{"compound": "Co1 Si1 Ti1", "space_group": "No. 189", "system": "substitutional Mg impurity at the Ti site (MgTi), 11.1% Mg", "method": "DFT-r2SCAN", "density of states within about 0.4 eV of the Fermi level [states/eV per atom]": 0.617}
{"compound": "Sc2Te3", "space_group": "C2/m", "system": "(010) surface, 18.2 Å film", "method": "DFT (LDA)", "ionization energy [eV]": 4.87}
{"compound": "Ag8 Al4 Y1", "space_group": "No. 12", "system": "substitutional Cu impurity at the Ag site (CuAg) (12-fold site), 1 in 16", "method": "DFT-PBEsol", "density of states within about 0.4 eV of the Fermi level [states/eV per atom]": 0.343}
{"compound": "Co2 Fe1 Pt1", "system": "film with its surfaces parallel to the (100) planes, about 7 Å thick", "method": "DFT-HSE06", "theoretical band gap [eV]": 0.00}